DFT results

SrGaAsO (P6_3mc); r²SCANh; formation energy: -1.82 eV/atom
ThCoSi (P6_3/mmc), (0001) face; DFT-r2SCAN; surface energy: 1.55 J/m2